lead(II) titanate in P4/mbm, tetragonal | GGA-PBE | volumetric mass density 8.051 g/cm³ | nearest-neighbor distance averaged over all atoms 2.145 Å | cell length a 5.613 Å | c 3.969 Å | minimum distance from Pb to any other atom 2.786 Å [measured: PbTiO3 (tetragonal, P4mm): density = 7.95 g/cm³ (single crystal, 293 K)]
chalcopyrite CuGaSe2 in I-42d, +1.5% biaxial strain in the (001) plane | GGA-PBE | E(ε) − E(0) 2.370 meV/atom | mean in-plane stress σ$_∥$ (positive = tensile) 1.111 GPa